Calculated properties

CsRb2Au3Sb2 in #166; r2SCAN+rVV10; c_v at 298 K: 0.173 J/g·K
Ba4Te3Se in #47; r2SCAN+rVV10; c_v at 298 K: 0.194 J/g·K
CaLaO(BO3) in #62; DFT-r2SCAN; c_v at 298 K: 0.495 J/g·K
Bi3InS6 in R3m; r2SCAN+rVV10; c_v at 298 K: 0.252 J/g·K
BaLa2Se4 in #122; r2SCAN+rVV10; c_v at 298 K: 0.232 J/g·K